First-principles data

DFT-PBEsol run on TiCoSi(10-10) (P-62m, no. 189), film thickness 10.3 Å finished: nearest-neighbor distance averaged over all atoms = 2.391 Å, geometric slab thickness excluding atomic radii = 9.248 Å, closest atom–atom distance = 2.272 Å
AM05 run on InGa2AlSb4 (R3m) finished: calculated occupied-unoccupied gap = 0.000 eV
DFT (LDA) run on monoclinic germanium monophosphide finished: CBM effective mass = 0.40 m0
DFT-PBEsol run on Sr2TiSnO6(100) (I4/m, no. 87), film thickness 5.6 Å finished: surface formation energy = 1.0 J/m2
PET-OMat-S (machine-learned potential) run on ThNi (Pnma), Cu substituting for Ni (site 2 of 2), 1 in 16 finished: substitutional energy = 0.6 eV
r2SCAN+rVV10 run on Ti2WSi6 (C222, no. 21), neutral Ti on the W site (Ti_W), supercell size: 36 atoms, reference: pure elements (remark: doubtful: it includes the strain energy of another functional's geometry) finished: formation enthalpy = -0.6 eV
HSE06@PBE run on GeSiO4(110) (I4_1md, no. 109), film thickness 4.3 Å finished: calculated bandgap energy = 4.9 eV
PW91 run on rock-salt calcium monosulfide(001), film thickness 14.1 Å finished: surface formation energy = 0.4 J/m2
DFT-PBEsol run on MgZn4O5 (Imm2, no. 44) (remark: doubtful) finished: static εr = 9
PBE0@PBE run on InGa2As3 (Cm, no. 8), neutral Ga on the In site (Ga_In), cell size N_atoms = 30 finished: calculated largest gap near EF = 1.576 eV, calculated occupied-unoccupied gap = 1.576 eV
DFT-r2SCAN run on Ti6AlSiC4 (P-6m2, no. 187), C-site B (B_C) (site 1 of 2), 1 in every 16 substituted finished: average DOS within approximately ±0.4 eV of the Fermi level = 0.295 states/eV per atom
rev-vdW-DF2 run on Pd2GeSi (Pmn21) finished: average DOS within approximately ±0.4 eV of the Fermi level = 0.282 states/eV per atom
MACE-MPA-0+D3(BJ) (machine-learned potential) run on WSSe (P-6m2, no. 187), neutral missing Se atom (v_Se), supercell size: 24 atoms, reference: pure elements finished: formation enthalpy = 2.6 eV
DFT-PBE run on Zr2CSn MAX phase (P63/mmc), N substituting for C, 1 in 8 finished: unit-cell edge length a = 3.369 Å, lattice parameter c = 14.71 Å, average distance from the impurity site to the 6 nearest atoms = 2.306 Å, volumetric strain based on volume per atom = -0.602 %
DFT-PBEsol run on Hf2ZrSe4S2, atomically thin sheet finished: calculated bandgap energy = 0.5 eV
DFT-PBEsol run on HfNi2Si2 (I4/mmm), Ga substituting for Si, 1 in 10 finished: substitutional energy = 1.0 eV
DFT-r2SCAN run on WSiC2 (P3m1, no. 156), Si-site Ga (Ga_Si) (site 2 of 2), 1 in every 8 substituted finished: average DOS within approximately ±0.4 eV of the Fermi level = 0.330 states/eV per atom
RPBE run on hexagonal trisodium phosphide, P-site Si (Si_P), 1 in every 6 substituted finished: substitutional energy = 2.2 eV
DFT-PBE run on rock-salt CdS (Fm-3m), (001) surface, 13.5 Å film (remark: doubtful) finished: work function Φ = 5.0 eV; vs experiment: CdS (P63mc): work function 4.7 eV
PBEsol0 run on Mg7ZnO8 (P2/m, no. 10) finished: calculated largest gap near EF = 6.329 eV, calculated occupied-unoccupied gap = 6.329 eV
AM05 run on Hf4Ti3IrSi8 (Pm) finished: average DOS within approximately ±0.4 eV of the Fermi level = 0.458 states/eV per atom
DFT-PBEsol run on HfWO4 (F222, no. 22) finished: volume per atom = 12 Å3/atom
r2SCAN+D4 run on BiSbSeTe2 (R3m), sheet, 2 layers finished: calculated bandgap energy = 0.6 eV
DFT-PBEsol run on BiSc2SbSe2Te4 (Pm, no. 6) (remark: doubtful: it includes the strain energy of another functional's geometry) finished: energy relative to the composition-weighted average of BiSb3Se2Te4 and BiSc3Se2Te4 in their P1 forms = 19.06 meV atom⁻¹
MACE-MPA-0 (machine-learned potential) run on GaAlP2 (P3m1, no. 156), neutral missing Ga atom (v_Ga), supercell size: 36 atoms, reference: pure elements finished: formation enthalpy = 3.0 eV
Stillinger-Weber (force field) run on CdHg3SeTe3 (Cm, no. 8) finished: polycrystalline transverse sound velocity = 1.499 km/s, Debye temperature (elastic) = 157.3 K
optB86b-vdW run on B1 lead monosulfide, neutral missing Pb atom (v_Pb), in the sulfur-rich limit, using a cell of 32 atoms (remark: doubtful: it includes the strain energy of another functional's geometry) finished: formation enthalpy = 1.5 eV
DFT (LDA) run on LiPd2Cu (Fm-3m), (110) surface, 4.2 Å film (remark: doubtful: it includes the strain energy of another functional's geometry) finished: surface formation energy = 1.5 J/m2
PET-OMat-S (machine-learned potential) run on ScVSe2Te2 (P-6m2, no. 187), Se-site Sb (Sb_Se), 1 in every 8 substituted (remark: doubtful: it includes the strain energy of another functional's geometry) finished: substitutional energy = 1.2 eV
DFT-PBEsol run on TiW(100) (Cmmm, no. 65), film thickness 6.3 Å finished: average DOS within approximately ±0.2 eV of the Fermi level = 1.719 states/eV per atom
DFT-PBEsol run on Sn4GeS3Te2(010) (R3m, no. 160), film thickness 4.2 Å finished: nearest-neighbor distance averaged over all atoms = 2.647 Å, geometric slab thickness excluding atomic radii = 2.334 Å, closest atom–atom distance = 2.377 Å
DFT-PBEsol run on Li4OI2, neutral missing Li atom (v_Li) (9-fold site) in a sheet, cell size N_atoms = 28 (remark: doubtful: the moment doesn't fit the electron count, so bands are partly filled on this k-mesh) finished: total spin magnetic moment of the cell = 0.769 μB, largest on-site spin moment = 0.219 μB